Simulation summary

| compound | space group | case | functional | result |
|---|---|---|---|---|
| tetragonal SnO | - | +1.5% (001) biaxial strain | rev-vdW-DF2 | strain energy 3.702 meV per atom; direction-averaged in-plane stress σ_ip (positive for tension) 2.338 GPa |
| elpasolite Cs2KInF6 | Fm-3m | shear strain of +4.5% between the [110] and [001] directions | LDA | strain energy 1.607 meV per atom; σ_shear 0.643 GPa |
| FeNiB2 | Pmc21 | +2.25% shear strain between [001] and [010] | PET-MAD-S 1.6 (machine-learned potential) | strain energy 1.610 meV per atom; σ_shear 3.037 GPa |
| monoclinic ordered Hf0.5Zr0.5AsP | Pm | -1.2% [100] uniaxial strain | PET-MAD-S 1.6 (machine-learned potential) | strain energy 1.387 meV per atom; uniaxial normal stress (compression negative) -2.074 GPa |